Simulation summary

HfNbCrN3 in C2/m
functional: DFT (PBEsol)
remark: not the ground state
net moment: 0.3 μB per atom

Fe-Pd-Ag compound Fe2Pd6Ag in C2/m, (001) facet, slab thickness = 7.6 Å
functional: HSE12s
net moment: 0.9 μB per atom

Pd3NiZn2 in Cmmm, (010) surface, 19.0 Å film
functional: DFT (r2SCAN)
net moment: 0.1 μB per atom

Mn-Pt-Ni compound Mn3Pt2Ni5 in Pmmm, (110) facet, slab thickness = 6.3 Å
functional: DFT-LDA
net moment: 1.4 μB per atom

Np2NSb in R-3m, (11-20) facet, slab thickness = 8.3 Å
functional: DFT (PBEsol)
net moment: 2.0 μB per atom

L12 Ni3Fe, (311) facet, slab thickness = 5.3 Å
functional: hybrid DFT (HSE06)
remark: doubtful: the run may have ended in a false, metastable or unconverged electronic or spin state
net moment: 1.4 μB per atom

KCoCl3 (potassium cobalt chloride) in P6_3/mmc
functional: SCAN+rVV10
net moment: 0.6 μB per atom

CoPtNiAl in R3m
functional: DFT-LDA
net moment: 0.4 μB per atom

Co-Cu-Al compound Co2CuAl3 in P4/mmm, (110) facet, slab thickness = 10.0 Å
functional: DFT (PBEsol)
net moment: 0.1 μB per atom

Fe6AlGaSi4 (iron aluminum gallium silicide) in P6/mmm
functional: optPBE-vdW
net moment: 0.7 μB per atom

CoPt3, (111) film, about 11 Å thick, with Fe for the outermost Co
functional: DFT (r2SCAN)
net moment: 0.9 μB per atom

RbKTlFeO4 in I-4
functional: N12
remark: not the ground state
net moment: 0.6 μB per atom

CsScMnBr6 (cesium scandium manganese bromide) in P312, (11-20) facet, slab thickness = 13.6 Å
functional: DFT (PBEsol)
net moment: 0.6 μB per atom

Ti6Al2C (titanium aluminum carbide), (111) film, ≈14-Å-thick layer with the outermost Al substituted by Ga, indices in the ordered crystal's lattice basis
functional: DFT (PBEsol)
net moment: 0.0 μB per atom

USb (uranium antimonide) in Fm-3m, (001) facet, slab thickness = 12.2 Å
functional: DFT-LDA
net moment: 1.3 μB per atom

Ir2NiO6 in P42/mnm, (001) surface, 9.2 Å film
functional: BEEF-vdW
net moment: 0.2 μB per atom